Relaxed structures from a DFT study of Se on Si's site at the perfect 60° dislocation in Si (Fd-3m)

They can include metastable forms and reference structures, such as a clean host or a free molecule. Learned potentials proposed many of the starting structures, and made any amorphous part.

The defect in the dipole's cell (SeSi575), relaxed in r2SCAN:
576
Lattice="18.2425 -18.9558 -1.0481 21.6862 18.9558 0.6063 0 0 15.3992" pbc="T T T"
Si 23.821 -0.404 -0.201
Si 25.966 0.431 -0.222
Si 17.618 -2.761 -0.065
Si 19.83 -16.199 0.013
Si 22.113 -15.402 0.024
Si 20.038 -6.726 0.049
Si 22.247 -5.929 0.047
Si 15.47 -3.598 0.005
Si 22.088 -3.564 -0.044
Si 24.295 -2.743 -0.028
Si 15.485 -15.432 0.069
Si 15.635 -13.082 0.136
Si 22.274 -13.035 0.072
Si 17.84 -12.252 0.089
Si 24.548 -12.272 0.112
Si 17.885 -9.893 0.107
Si 24.59 -9.878 0.107
Si 20.094 -9.089 0.081
Si 13.496 -6.834 0.144
Si 26.838 -6.653 0.12
Si 15.636 -5.95 0.085
Si 29.122 -3.315 0.094
Si 11.297 -3.181 0.139
Si 13.538 -9.151 0.175
Si 26.847 -9.078 0.167
Si 29.093 -5.764 0.194
Si 11.338 -9.88 0.343
Si 10.893 -0.932 0.329
Si 31.58 -2.636 0.355
Si 9.127 -6.143 0.481
Si 38.814 -0.421 0.522
Si 32.244 -0.321 0.453
Si 34.519 0.401 0.524
Si 6.913 -6.786 0.604
Si 9.143 -3.858 0.586
Si 34.952 2.737 0.733
Si 4.996 -2.748 0.757
Si 30.797 3.844 0.896
Si 33.024 6.771 0.881
Si 5.439 -0.412 0.97
Si 7.712 0.309 1.038
Si 1.159 0.414 0.979
Si 30.809 6.129 1.002
Si 29.051 0.907 1.135
Si 8.402 2.618 1.133
Si 28.597 9.864 1.14
Si 28.643 3.156 1.331
Si 10.842 3.289 1.341
Si 10.842 5.742 1.297
Si 26.439 6.814 1.334
Si 13.092 9.055 1.325
Si 26.398 9.133 1.307
Si 17.676 5.914 1.433
Si 24.297 5.933 1.388
Si 13.095 6.631 1.364
Si 19.888 6.71 1.43
Si 19.838 9.073 1.404
Si 15.348 9.86 1.382
Si 22.048 9.88 1.376
Si 22.098 12.239 1.398
Si 15.399 12.254 1.385
Si 17.676 13.022 1.424
Si 24.305 13.066 1.351
Si 24.464 15.418 1.422
Si 15.62 2.727 1.493
Si 22.309 2.747 1.533
Si 17.827 3.548 1.51
Si 24.461 3.578 1.461
Si 17.892 15.388 1.502
Si 20.161 16.19 1.498
Si 13.972 -0.456 1.671
Si 20.537 -0.413 1.717
Si 27.183 -0.295 1.731
Si 16.109 0.39 1.657
Si 22.715 0.404 1.72
Si 18.761 -15.4 1.948
Si 18.746 -3.57 1.874
Si 25.542 -3.499 1.92
Si 14.367 -2.808 1.922
Si 20.929 -2.761 1.859
Si 16.524 -16.236 1.973
Si 18.928 -13.04 2.003
Si 21.167 -12.239 1.997
Si 21.216 -9.872 2.005
Si 16.79 -9.1 2.037
Si 23.454 -9.082 2.021
Si 16.731 -6.746 2.011
Si 23.414 -6.702 1.981
Si 18.914 -5.93 1.965
Si 25.649 -5.884 2.018
Si 12.359 -3.909 2.044
Si 27.788 -2.608 1.958
Si 14.573 -12.264 2.069
Si 14.607 -9.927 2.096
Si 27.974 -9.921 2.111
Si 30.231 -6.617 2.145
Si 12.432 -6.191 2.122
Si 10.234 -9.164 2.306
Si 32.523 -5.877 2.253
Si 32.654 -3.491 2.3
Si 31.171 0.707 2.269
Si 10.227 -6.864 2.367
Si 35.006 -2.76 2.362
Si 35.511 -0.428 2.446
Si 8.128 -2.952 2.546
Si 37.78 0.382 2.462
Si 5.866 -5.965 2.553
Si 5.943 -3.639 2.648
Si 33.955 3.613 2.675
Si 10.847 -0.899 2.773
Si 31.75 2.934 2.763
Si 34.053 5.943 2.777
Si 2.2 -0.398 2.904
Si 4.486 0.405 2.94
Si 8.57 -0.67 2.958
Si 4.958 2.742 2.996
Si 29.716 6.827 2.977
Si 29.696 9.129 3.037
Si 7.303 3.464 3.061
Si 7.421 5.856 3.093
Si 27.552 6.043 3.239
Si 9.709 6.599 3.198
Si 11.962 9.903 3.226
Si 25.31 9.932 3.226
Si 12.15 2.625 3.321
Si 14.287 5.877 3.31
Si 16.521 6.692 3.347
Si 23.189 6.731 3.309
Si 16.485 9.072 3.316
Si 23.137 9.084 3.292
Si 18.724 9.859 3.331
Si 18.778 12.226 3.345
Si 25.347 12.259 3.261
Si 21.02 13.028 3.337
Si 25.558 2.797 3.405
Si 14.396 3.494 3.384
Si 21.172 3.558 3.438
Si 27.649 3.716 3.365
Si 21.006 5.917 3.359
Si 21.216 15.387 3.409
Si 23.453 16.219 3.382
Si 12.688 0.306 3.5
Si 18.989 2.75 3.455
Si 17.215 -0.422 3.623
Si 19.378 0.403 3.611
Si 23.924 -0.39 3.669
Si 26.092 0.488 3.665
Si 15.476 -3.604 3.845
Si 22.101 -3.555 3.801
Si 17.618 -2.767 3.784
Si 24.319 -2.74 3.816
Si 19.825 -16.198 3.862
Si 15.467 -15.432 3.904
Si 22.107 -15.396 3.872
Si 22.272 -13.03 3.92
Si 17.838 -12.253 3.936
Si 20.096 -9.087 3.928
Si 20.044 -6.722 3.893
Si 15.634 -5.958 3.939
Si 22.256 -5.923 3.891
Si 11.22 -3 3.854
Si 15.628 -13.079 3.974
Si 24.545 -12.267 3.958
Si 17.885 -9.893 3.954
Si 24.59 -9.875 3.955
Si 26.846 -9.074 4.014
Si 13.508 -6.875 4.048
Si 26.836 -6.65 3.967
Si 29.086 -5.757 4.036
Si 29.079 -3.306 3.969
Si 13.539 -9.186 4.054
Si 11.334 -9.907 4.198
Si 31.51 -2.639 4.204
Si 32.063 -0.303 4.213
Si 9.136 -6.097 4.319
Si 34.408 0.409 4.332
Si 6.924 -6.758 4.446
Si 9.137 -3.799 4.411
Si 38.812 -0.431 4.373
Si 5.029 -2.749 4.624
Si 34.924 2.734 4.565
Si 33.012 6.74 4.739
Si 1.14 0.417 4.821
Si 30.801 3.78 4.772
Si 5.545 -0.423 4.86
Si 30.799 6.079 4.864
Si 7.887 0.289 4.976
Si 8.437 2.626 4.994
Si 28.6 9.889 4.985
Si 26.427 6.852 5.13
Si 26.396 9.164 5.128
Si 10.859 3.299 5.2
Si 10.849 5.75 5.15
Si 24.292 5.953 5.229
Si 13.098 6.64 5.214
Si 13.089 9.066 5.172
Si 15.345 9.864 5.231
Si 22.05 9.877 5.228
Si 15.392 12.257 5.235
Si 24.313 13.062 5.213
Si 15.61 2.726 5.341
Si 28.716 2.977 5.323
Si 24.438 3.603 5.307
Si 17.673 5.91 5.285
Si 19.887 6.706 5.283
Si 19.838 9.071 5.256
Si 22.102 12.237 5.252
Si 17.668 13.018 5.271
Si 17.84 15.384 5.329
Si 24.491 15.416 5.287
Si 20.126 16.184 5.333
Si 22.296 2.756 5.374
Si 17.825 3.542 5.361
Si 13.841 -0.502 5.494
Si 20.538 -0.412 5.543
Si 16.006 0.377 5.493
Si 22.701 0.412 5.531
Si 18.738 -3.575 5.717
Si 20.912 -2.761 5.691
Si 27.239 -0.31 5.668
Si 16.507 -16.234 5.815
Si 18.75 -15.404 5.796
Si 21.163 -12.243 5.847
Si 23.407 -6.707 5.831
Si 18.92 -5.932 5.812
Si 12.289 -3.74 5.808
Si 25.523 -3.508 5.778
Si 14.374 -2.811 5.76
Si 18.923 -13.044 5.852
Si 14.591 -12.279 5.924
Si 21.211 -9.875 5.854
Si 16.795 -9.099 5.886
Si 23.449 -9.087 5.87
Si 16.738 -6.745 5.859
Si 12.384 -6.065 5.938
Si 25.64 -5.89 5.867
Si 27.768 -2.63 5.85
Si 14.624 -9.953 5.955
Si 27.973 -9.915 5.96
Si 30.224 -6.604 5.994
Si 10.238 -9.146 6.146
Si 32.515 -5.864 6.102
Si 10.22 -6.844 6.206
Si 32.633 -3.474 6.15
Si 34.988 -2.754 6.206
Si 31.372 0.65 6.231
Si 35.464 -0.417 6.257
Si 37.754 0.385 6.291
Si 5.884 -5.96 6.409
Si 8.191 -2.951 6.421
Si 29.092 0.875 6.408
Si 5.99 -3.63 6.515
Si 33.999 3.62 6.538
Si 31.812 2.933 6.637
Si 34.07 5.946 6.632
Si 2.178 -0.395 6.73
Si 4.446 0.416 6.747
Si 4.956 2.747 6.836
Si 29.708 6.846 6.816
Si 8.773 -0.727 6.916
Si 7.302 3.479 6.9
Si 7.419 5.866 6.937
Si 29.7 9.146 6.877
Si 9.708 6.606 7.045
Si 27.573 3.885 7.133
Si 27.504 6.168 7.058
Si 23.143 9.085 7.145
Si 11.96 9.914 7.076
Si 25.328 9.908 7.086
Si 25.365 12.245 7.117
Si 12.153 2.594 7.18
Si 25.54 2.821 7.231
Si 14.392 3.486 7.237
Si 14.282 5.872 7.16
Si 21.014 5.916 7.211
Si 16.517 6.69 7.197
Si 23.198 6.734 7.164
Si 16.479 9.071 7.165
Si 18.719 9.858 7.179
Si 18.77 12.226 7.194
Si 21.012 13.026 7.184
Si 21.198 15.385 7.24
Si 23.432 16.223 7.214
Si 18.993 2.749 7.306
Si 21.177 3.556 7.292
Si 17.215 -0.419 7.439
Si 12.752 0.28 7.423
Si 19.389 0.402 7.443
Si 23.801 -0.397 7.497
Si 25.927 0.482 7.467
Si 22.051 -3.566 7.633
Si 17.617 -2.762 7.629
Si 24.242 -2.745 7.632
Si 19.827 -16.2 7.708
Si 22.112 -15.403 7.721
Si 20.034 -6.729 7.744
Si 22.241 -5.93 7.738
Si 15.47 -3.599 7.702
Si 15.482 -15.435 7.769
Si 15.633 -13.084 7.835
Si 22.273 -13.035 7.769
Si 17.838 -12.254 7.788
Si 24.546 -12.273 7.81
Si 17.882 -9.895 7.804
Si 24.588 -9.879 7.805
Si 20.091 -9.091 7.778
Si 13.496 -6.835 7.843
Si 26.829 -6.652 7.815
Si 15.636 -5.952 7.784
Si 29.066 -3.295 7.842
Si 11.3 -3.18 7.841
Si 13.536 -9.153 7.874
Si 26.843 -9.077 7.864
Si 29.077 -5.748 7.893
Si 11.337 -9.884 8.042
Si 10.895 -0.932 8.03
Si 31.538 -2.632 8.091
Si 9.128 -6.143 8.181
Si 38.807 -0.423 8.212
Si 32.232 -0.323 8.157
Si 34.509 0.398 8.227
Si 6.914 -6.785 8.304
Si 9.147 -3.857 8.288
Si 34.948 2.733 8.433
Si 4.996 -2.747 8.456
Si 30.794 3.833 8.599
Si 33.022 6.766 8.58
Si 5.44 -0.412 8.669
Si 7.714 0.31 8.737
Si 1.155 0.413 8.673
Si 30.807 6.12 8.702
Si 8.403 2.619 8.832
Si 28.597 9.865 8.841
Si 29.046 0.888 8.857
Si 28.639 3.141 9.035
Si 10.843 3.29 9.04
Si 10.842 5.744 8.995
Si 26.438 6.815 9.035
Si 13.086 9.067 9.019
Si 26.399 9.133 9.008
Si 24.305 13.066 9.049
Si 17.676 5.913 9.132
Si 24.292 5.943 9.09
Si 13.093 6.638 9.062
Si 19.888 6.71 9.129
Si 19.837 9.073 9.102
Si 15.343 9.869 9.08
Si 22.049 9.878 9.076
Si 22.098 12.237 9.097
Si 15.386 12.265 9.085
Si 17.665 13.026 9.12
Si 24.465 15.417 9.119
Si 15.621 2.726 9.192
Si 22.303 2.752 9.234
Si 17.829 3.548 9.21
Si 24.45 3.594 9.162
Si 17.854 15.394 9.167
Si 20.138 16.191 9.175
Si 13.974 -0.457 9.371
Si 20.527 -0.412 9.415
Si 27.122 -0.248 9.407
Si 16.111 0.389 9.358
Si 22.702 0.409 9.419
Si 27.544 -2.563 9.526
Si 18.762 -15.402 9.645
Si 18.739 -3.57 9.572
Si 25.411 -3.524 9.579
Si 14.373 -2.808 9.623
Si 20.917 -2.76 9.552
Si 16.528 -16.237 9.67
Si 18.927 -13.042 9.701
Si 21.164 -12.244 9.695
Si 21.208 -9.877 9.703
Si 16.79 -9.1 9.735
Si 23.443 -9.092 9.718
Si 16.73 -6.747 9.709
Si 23.393 -6.714 9.677
Si 18.912 -5.931 9.662
Si 25.621 -5.899 9.706
Si 12.363 -3.91 9.745
Si 14.574 -12.264 9.768
Si 14.607 -9.928 9.795
Si 27.968 -9.923 9.808
Si 30.227 -6.61 9.836
Si 12.433 -6.192 9.821
Si 10.235 -9.165 10.005
Si 32.522 -5.865 9.964
Si 32.688 -3.481 10.008
Si 31.175 0.691 9.99
Si 10.229 -6.865 10.066
Si 35.019 -2.757 10.054
Si 35.519 -0.423 10.146
Si 8.127 -2.951 10.247
Si 37.784 0.38 10.157
Si 5.866 -5.964 10.252
Si 5.942 -3.638 10.348
Si 33.957 3.611 10.378
Si 10.848 -0.899 10.475
Si 31.751 2.924 10.465
Si 34.053 5.941 10.476
Si 2.196 -0.399 10.599
Si 4.483 0.404 10.637
Si 8.571 -0.67 10.658
Si 4.955 2.741 10.694
Si 29.715 6.825 10.676
Si 29.697 9.128 10.736
Si 7.301 3.463 10.759
Si 7.418 5.854 10.792
Si 27.551 6.042 10.939
Si 9.708 6.598 10.896
Si 11.957 9.906 10.929
Si 25.31 9.934 10.926
Si 12.15 2.625 11.021
Si 14.286 5.879 11.006
Si 16.521 6.693 11.044
Si 23.189 6.731 11.016
Si 16.484 9.073 11.011
Si 23.136 9.084 10.995
Si 18.723 9.861 11.027
Si 18.776 12.229 11.039
Si 25.346 12.26 10.96
Si 21.017 13.03 11.033
Si 25.548 2.809 11.103
Si 14.396 3.495 11.082
Si 21.171 3.56 11.141
Si 27.646 3.715 11.065
Si 21.005 5.918 11.061
Si 21.201 15.39 11.092
Si 23.442 16.219 11.073
Si 12.69 0.306 11.2
Si 18.989 2.749 11.157
Si 17.216 -0.423 11.325
Si 19.378 0.402 11.315
Si 23.907 -0.389 11.366
Si 26.067 0.502 11.36
Si 15.481 -3.603 11.549
Si 22.074 -3.557 11.503
Si 17.625 -2.767 11.49
Si 24.279 -2.742 11.512
Si 19.823 -16.201 11.561
Si 15.493 -15.41 11.604
Si 22.103 -15.401 11.571
Si 22.264 -13.038 11.619
Si 17.847 -12.245 11.636
Si 20.097 -9.086 11.627
Si 20.039 -6.722 11.593
Si 15.635 -5.958 11.64
Si 22.248 -5.924 11.591
Se 28.952 -3.363 11.602
Si 11.222 -3 11.554
Si 15.641 -13.063 11.674
Si 24.536 -12.282 11.658
Si 17.887 -9.888 11.654
Si 24.571 -9.895 11.653
Si 26.824 -9.108 11.713
Si 13.509 -6.876 11.748
Si 26.777 -6.696 11.668
Si 13.54 -9.186 11.754
Si 29.033 -5.942 11.766
Si 11.335 -9.908 11.897
Si 32.164 -0.26 11.929
Si 9.136 -6.098 12.018
Si 31.818 -2.567 11.989
Si 34.466 0.462 12.04
Si 6.923 -6.758 12.145
Si 9.137 -3.799 12.111
Si 38.815 -0.431 12.071
Si 5.021 -2.748 12.321
Si 34.962 2.768 12.269
Si 33.013 6.739 12.438
Si 1.14 0.416 12.519
Si 30.802 3.778 12.471
Si 5.541 -0.423 12.559
Si 30.799 6.078 12.562
Si 7.883 0.289 12.675
Si 8.435 2.626 12.693
Si 28.6 9.889 12.684
Si 10.848 5.749 12.849
Si 26.426 6.854 12.828
Si 26.395 9.165 12.827
Si 10.857 3.299 12.898
Si 24.295 5.946 12.935
Si 13.098 6.638 12.911
Si 13.092 9.063 12.869
Si 15.349 9.861 12.93
Si 22.049 9.879 12.928
Si 22.1 12.24 12.95
Si 15.4 12.251 12.933
Si 24.311 13.063 12.911
Si 15.61 2.726 13.04
Si 28.717 2.973 13.019
Si 24.444 3.592 13.019
Si 17.673 5.91 12.984
Si 19.886 6.708 12.983
Si 19.837 9.073 12.954
Si 17.674 13.017 12.969
Si 17.856 15.381 13.024
Si 24.48 15.418 12.983
Si 20.133 16.184 13.028
Si 22.298 2.755 13.077
Si 17.825 3.542 13.062
Si 13.841 -0.502 13.195
Si 20.541 -0.413 13.249
Si 16.007 0.377 13.194
Si 22.704 0.411 13.238
Si 27.255 -0.317 13.328
Si 18.747 -3.573 13.429
Si 20.925 -2.761 13.411
Si 16.515 -16.231 13.516
Si 18.756 -15.404 13.498
Si 21.163 -12.246 13.548
Si 23.393 -6.716 13.533
Si 18.922 -5.931 13.515
Si 12.29 -3.741 13.507
Si 25.484 -3.532 13.467
Si 14.374 -2.811 13.461
Si 18.924 -13.043 13.553
Si 14.594 -12.275 13.625
Si 21.208 -9.878 13.556
Si 16.797 -9.097 13.587
Si 23.445 -9.095 13.572
Si 16.74 -6.743 13.561
Si 12.385 -6.066 13.637
Si 25.625 -5.909 13.578
Si 27.694 -2.645 13.58
Si 14.626 -9.95 13.656
Si 27.973 -9.918 13.66
Si 30.243 -6.626 13.714
Si 10.238 -9.147 13.845
Si 32.54 -5.865 13.802
Si 10.219 -6.844 13.905
Si 32.777 -3.483 13.892
Si 35.075 -2.76 13.937
Si 31.395 0.659 13.929
Si 35.491 -0.41 13.96
Si 37.77 0.387 13.996
Si 5.883 -5.959 14.107
Si 8.187 -2.951 14.119
Si 29.108 0.865 14.085
Si 5.985 -3.629 14.212
Si 34.007 3.628 14.239
Si 31.818 2.942 14.337
Si 34.073 5.952 14.333
Si 2.176 -0.394 14.431
Si 4.444 0.416 14.448
Si 4.955 2.747 14.536
Si 29.707 6.845 14.514
Si 8.771 -0.727 14.615
Si 7.301 3.478 14.6
Si 7.418 5.864 14.638
Si 29.7 9.146 14.576
Si 9.708 6.604 14.746
Si 27.575 3.885 14.828
Si 27.503 6.168 14.755
Si 23.142 9.085 14.845
Si 11.968 9.896 14.778
Si 25.327 9.909 14.786
Si 25.364 12.246 14.816
Si 12.151 2.594 14.879
Si 25.561 2.788 14.937
Si 14.391 3.485 14.935
Si 14.282 5.871 14.859
Si 21.014 5.916 14.912
Si 16.517 6.688 14.896
Si 23.199 6.732 14.866
Si 16.482 9.067 14.864
Si 18.72 9.858 14.879
Si 18.775 12.225 14.893
Si 21.014 13.028 14.884
Si 21.195 15.387 14.944
Si 23.429 16.224 14.916
Si 18.994 2.749 15.007
Si 21.178 3.555 14.994
Si 17.216 -0.418 15.141
Si 12.75 0.28 15.122
Si 19.392 0.401 15.146
